formula  space group  functional  n-type zT_max at 900 K with κ_lat extrapolated from 300 K
LiBiPd2O4  P4/nmm  derived from AMSET without the carriers' screening of phonons (r²SCAN's bands fitted to HSE06's, with spin-orbit coupling), and from the phonons' Boltzmann equation (r²SCAN)  0.191
α-Mg2V2O7  -  derived from AMSET without the carriers' screening of phonons (r²SCAN's bands fitted to HSE06's, with spin-orbit coupling), and from the phonons' Boltzmann equation (r²SCAN)  0.0064
Al2MoO6  P42/mnm  derived from AMSET without the carriers' screening of phonons (r²SCAN's bands fitted to HSE06's, with spin-orbit coupling), and from the phonons' Boltzmann equation (r²SCAN+U)  0.0491
HgZnS2  R3m  derived from AMSET without the carriers' screening of phonons (r²SCAN's bands fitted to HSE06's, with spin-orbit coupling), and from the phonons' Boltzmann equation (r²SCAN+rVV10)  0.57